Computed values

HSE06 gives ZnGa2PoTe3 (Cm, No. 8) (remark: doubtful: it includes the strain energy of another functional's geometry) an enthalpy of mixing ΔH_mix from the Fmm2 end members ZnGa2Po4 and ZnGa2Te4 of 0.213 meV atom⁻¹.
SCAN0 predicts that ZnGa2Po2Te2 (C2) (remark: doubtful: it includes the strain energy of another functional's geometry) has an enthalpy of mixing ΔH_mix from the Fmm2 end members ZnGa2Po4 and ZnGa2Te4 of 0.836 meV atom⁻¹.